DFT results

When CF adsorbed on Ru(0001) precovered with 5.9 I per nm² (1.02 nm² cell) is calculated with rev-vdW-DF2, the shortest adsorbate-to-substrate C–Ru bond distance is 1.98 Å and the C–F bond length in the adsorbate is 1.36 Å.